First-principles data

formula  theory  remark  result
isolated Ti(ads) at step B (triangular microfacet) of Hf(0001)  transition-state theory on RPBE with PBEsol's prefactor  the same calculation in r2SCAN+rVV10 missed its lab check on barriers; functionals disagree on its spin; the prefactor is assumed, and may be tenfold off  exchange rate per path for step descent at 25 °C 1e+07 s⁻¹; exchange rate per path for step descent at 100 °C 1.2e+08 s⁻¹; exchange rate per path for step descent at 250 °C 2e+09 s⁻¹; exchange rate per path for step descent at 400 °C 9.7e+09 s⁻¹
a single Al adatom at a B step (with a triangular microfacet) of Pd(111)  transition-state theory on r2SCAN+rVV10 with PBEsol's prefactor  this method missed its lab check on barriers; the adatom is metastable, as it's lower once it enters or rearranges the surface; the slab's magnetism may be an artefact; the prefactor is assumed, and may be tenfold off  exchange rate per path for step descent at 25 °C 8.4e+10 s⁻¹; exchange rate per path for step descent at 100 °C 1.8e+11 s⁻¹
isolated Zn(ads) at step B (triangular microfacet) of Ag(111)  transition-state theory on r2SCAN+rVV10  this method missed its lab check on barriers; the prefactor is assumed, and may be tenfold off; only a scale, as the barrier is under 3 kT  exchange rate per path for step descent at 100 °C 8.5e+10 s⁻¹; exchange rate per path for step descent at 250 °C 2e+11 s⁻¹; exchange rate per path for step descent at 400 °C 3.2e+11 s⁻¹
Zn monomer at an A step, the kind with square microfacets, on Zn(0001)  transition-state theory on r2SCAN+rVV10  this method missed its lab check on barriers; the prefactor is assumed, and may be tenfold off  exchange rate per path for step descent at 25 °C 5.6e+09 s⁻¹; exchange rate per path for step descent at 100 °C 1.5e+10 s⁻¹
Ag monomer at a close-packed step on Nb(110)  transition-state theory on RPBE with PBEsol's prefactor  the same calculation in r2SCAN+rVV10 missed its lab check on barriers; the slab's magnetism may be an artefact; the prefactor is assumed, and may be tenfold off  exchange rate per path for step descent at 25 °C 1.8e-06 s⁻¹; exchange rate per path for step descent at 100 °C 0.0067 s⁻¹; exchange rate per path for step descent at 250 °C 78 s⁻¹; exchange rate per path for step descent at 400 °C 14000 s⁻¹
Ru monomer at a close-packed step on Au(100)  transition-state theory on RPBE with r2SCAN+rVV10's prefactor  the same calculation in r2SCAN+rVV10 missed its lab check on barriers; the adatom is metastable, as it's lower once it enters or rearranges the surface; the prefactor is assumed, and may be tenfold off  exchange rate per path for step descent at 25 °C 1.8e+11 s⁻¹
a single Nb adatom at a B step (with a triangular microfacet) of Rh(111)  transition-state theory on r2SCAN+rVV10 with PBEsol's prefactor  this method missed its lab check on barriers; the adatom is metastable, as it's lower once it enters or rearranges the surface; the slab's magnetism may be an artefact; the prefactor is assumed, and may be tenfold off; only a scale, as the barrier is under 3 kT  exchange rate per path for step descent at 25 °C 1.2e+12 s⁻¹; exchange rate per path for step descent at 100 °C 1.4e+12 s⁻¹; exchange rate per path for step descent at 250 °C 1.7e+12 s⁻¹; exchange rate per path for step descent at 400 °C 1.9e+12 s⁻¹